Compound	Symmetry	System	Theory	Remark	Result
gas-phase protolysis Ti(N(CH3)2)2Cl2 + HCOOH → Ti(N(CH3)2)2(HCOO)Cl + HCl	-	-	r2SCAN-D4//ωB97X-D3(BJ)	the same calculation in ωB97M-V missed its lab check on activation energies; the saddle lies below the separated products; a lower saddle may exist	enthalpic barrier at 298 K from infinitely separated reactants along the singlet reaction path -7.2 kJ mol⁻¹
cubic BAs	-	pair made of substitutional C on the As site and a B monovacancy, in its lowest form at each charge	DD-r2SCAN	the spin is unsure; not checked against measurements	lowest diagonal component of the elastic dipole tensor in its principal axes, for charge state -1 and a Fermi level at the valence band edge (positive if it swells the crystal) -16.3 eV; middle eigenvalue of the elastic dipole tensor, charge state -1, EF at the valence band maximum (positive for lattice expansion) -16.3 eV; maximum principal elastic dipole, charge -1, EF − E_VBM = 0 (positive for expansion) -0.1 eV
P21/c HfO₂ co-doped with 6.25% Al on the cation sublattice and 3.12% H on the anion sublattice	-	stress-free, one quasi-random Hf30Al2O62H2 cell	r2SCAN+rVV10	not checked against measurements	ΔE relative to the polar Pca2_1 phase -31.5 meV per formula unit
bare rutile GeO2(110)	-	ordered monolayer of the carboxylic acid C5H10O2 (R-COOH → RCOO* + H*, R = butyl, H* on a surface anion), 3.74 molecules per nm², 2 per cell	rev-vdW-DF2	this kind of calculation missed its lab check; sensitive to the slab's thickness	coating thickness t (highest atom of the surface before coating to highest atom of the monolayer, H ignored) 4.8 Å
A-La₂O₃	-	pair made of substitutional Al on the La site and substitutional Sr on the La site, charge 0, spin 1/2, about C1 symmetry, nucleus: O with 4 La at 2.38 to 2.47 Å, 2.91 Å from the atom with the most spin	HSE	a lower, rearranged state exists	smallest-magnitude principal value of the ¹⁷O hyperfine tensor 1.34 MHz; ¹⁷O HFC principal value Aii (second largest in magnitude) 1.40 MHz; ¹⁷O principal hyperfine coupling constant (largest in magnitude) -15.1 MHz; core correction A1c to the ¹⁷O Fermi-contact hyperfine coupling 4.56 MHz
non-crystalline In–Ga–Zn oxide with [In]:[Ga]:[Zn] = 4:1:1	-	O atom (bonded to 2 In and 1 Ga; 3.29 Å from the defect) at an O vacancy (charge 0; the missing O was bonded to 3 In; nearest metals In at 1.5 Å, In at 2.3 Å, In at 2.8 Å, In at 3.8 Å and In at 3.9 Å)	r²SCAN	not checked against measurements; a learned potential made the glass; includes a lasting rearrangement of the glass; with the core hole its sign may differ	initial-state contribution to the O 1s binding energy shift from the average over O atoms in the defect-free film 0.58 eV; initial-state ΔBE(O 1s) vs. the same atom without the defect 0.23 eV
CuAl₂ intermetallic	I4/mcm, no. 140	boron atoms inserted at random interstitial positions, 2.9 per 100 lattice sites	GGA-PBEsol	the interstitials may not be on their most stable site	electronic density of states at the Fermi energy, N(EF) 0.30 states/(eV atom)
Co	P6₃/mmc, no. 194	freestanding 0.79 nm (0001) film, 4 atomic layers, with 9.6 Cl atoms/nm² adsorbed in an ordered layer on the top face, 300 K, current along [11-20], by projection on atomic spheres	GGA-PBEsol	a lower magnetic state may have been missed; the adsorbed atoms are so close that they probably repel and overlap	ballistic conductance projected onto the Cl adsorbate, normalized to the total 5.5 %; fraction of the ballistic conductance carried by layer 1 from the top 25.0 %; fraction of the ballistic conductance carried by layer 2 from the top 22.6 %; fraction of the ballistic conductance carried by layer 3 from the top 20.9 %; fraction of the ballistic conductance carried by layer 4 from the top 25.9 %
ordered Mg₀.₅Zn₀.₅Se	P-4m2, no. 115	substitutional Si on the Se site, an ordered alloy	r2SCAN+rVV10	the spin is unsure; a lower state may be missing	number of unpaired electrons in the +4 charge state 0.0
a-In₂O₃	-	In atom (with a share of the trapped electrons; neighbours O at 2.16, 2.18, 2.21, 2.32 and 2.43 Å; nearest metal In at 2.83 Å; 2.75 Å from the defect) at interstitial H (charge -1; as a hydroxyl; nearest metals In at 2.5 Å, In at 2.6 Å, In at 2.8 Å, In at 2.8 Å and In at 3.0 Å)	LAK ΔSCF on r2SCAN geometries	not checked against measurements; a learned potential made the glass; it may ionize in a larger cell; metals trap two of the electrons, and in HSE06 such forms are almost never as stable as charge +1; includes a lasting rearrangement of the glass; without the cell's charged background, about 0.2 eV higher per unit of positive charge	In 3d core-level binding energy shift relative to the In average in the defect-free film -0.13 eV
clean, distorted cubic TaN(100) surface	-	C atom (bonded to 3 H and C; one of 4 alike) of intact adsorbed Zr(NEtMe)4, coverage 0.65 per nm²	r2SCAN on r2SCAN+rVV10 geometries	the thin slab distorts; the surface is metastable, as it has a lower form; the hole is probably overscreened in this small cell; a charge-transfer final state, so the main line may lie higher	Bader charge on core-ionised C, counting the hole's positive charge -1.18 e; increase in the adsorbate's Bader electron population with the core hole (an overestimate of the charge transfer) 0.83
β-Si₃N₄	-	pair made of substitutional Ge on the Si site and substitutional Ge on the Si site, net spin 1 μB at charge -1 and 0 μB at charge -2, in a metastable form at charge -1	HISS	it has rearranged away from the named sites; one charge is never the lowest (negative U); this method missed its lab check	trap level Et − Ev (-/2-) 3.85 eV; trap depth Ec − Et (-/2-) 2.78 eV
Ge_db (back-bonded to three O) near the interface of a nitrided GeO₂ film on a Ge(001) substrate	-	5.1 Å into the amorphous GeO2 from interface 1, total charge 0, reaction: Ge• + HF → Ge-F + H	HISS	one path at one site in one model; the released atom ends up bonded, not free; an end point may not be fully relaxed; more than one step, with one saddle converged; not checked against measurements	forward energy barrier 1.81 eV
Si on Al's site near the interface of amorphous Al2O3 on amorphous InGa3Zn2O8	-	1.9 Å into the amorphous Al2O3 from interface 2, at a site bonded to 4 O, Fermi level at the VBM of amorphous InGa3Zn2O8, against Si and fcc Al	r²SCAN	one site in one model; not checked against measurements	formation energy (q = +1) -1.32 eV
InGaZnO₄ (amorphous, low density, 5.24 g/cm³)	-	O atom (neighbours Zn at 1.96 Å (which has 4 O), In at 2.09 Å (4 O), In at 2.15 Å (5 O), Zn at 2.26 Å (4 O); 3.34 Å from the defect) at an O vacancy holding two H (charge 0; as two H on metals; the missing O was bonded to 1 In, 1 Ga and 1 Zn; nearest metals Ga at 1.7 Å, Zn at 2.0 Å, In at 2.6 Å, Zn at 3.0 Å and In at 3.6 Å)	r²SCAN	not checked against measurements; a learned potential made the glass; includes a lasting rearrangement of the glass; with the core hole its sign may differ	initial-state contribution to the O 1s binding energy shift from the average over O atoms in the defect-free film 0.51 eV; initial-state ΔBE(O 1s) vs. the same atom without the defect 0.64 eV
reaction of SiHCl₂I with HI to form SiCl₂I₂ and H₂ in the gas phase	-	-	transition-state theory with Eckart tunneling on CCSD(T)//ωB97X-D3(BJ)	the same calculation in ωB97M-V missed its lab check on rates; its basis overbinds saddles with such heavy atoms, so the barrier is probably too low	log10 k_HPL at 100 °C (k in cm³/molecule/s) -39.6; log10 k_HPL at 200 °C (k in cm³/molecule/s) -34.1; log10 k_HPL at 300 °C (k in cm³/molecule/s) -30.4; log10 k_HPL at 400 °C (k in cm³/molecule/s) -27.9